DFT results

When SnCuZr (P63mc) (+1.5% biaxial strain parallel to (0001), zero out-of-plane strain) is calculated with r2SCAN meta-GGA, the average nearest-neighbor distance ⟨d_NN⟩ is 2.727 Å, the smallest first-neighbour distance of copper is 2.656 Å and the d_max from Cu to its first coordination shell is 2.869 Å.
When Ga2AgZr (P4/mmm) (+3% biaxial strain parallel to (001), zero out-of-plane strain) is calculated with r2SCAN meta-GGA, the average nearest-neighbor distance ⟨d_NN⟩ is 2.932 Å, the smallest first-neighbour distance of silver is 2.932 Å and the d_max from Ag to its first coordination shell is 3.068 Å.
When CuNi4Ti (F-43m) (at the lattice parameters of ScNi4Cu) is calculated with r2SCAN meta-GGA, the average nearest-neighbor distance ⟨d_NN⟩ is 2.478 Å and the average distance from the Ti site to its 16 nearest neighbors is 2.786 Å.
When HfSnS2Te2 (P3m1) (+3% uniaxial strain along [11-20], other dimensions held) is calculated with r2SCAN+D3(BJ), the average nearest-neighbor distance ⟨d_NN⟩ is 2.685 Å, the smallest first-neighbour distance of sulfur is 2.551 Å and the d_max from S to its first coordination shell is 2.670 Å.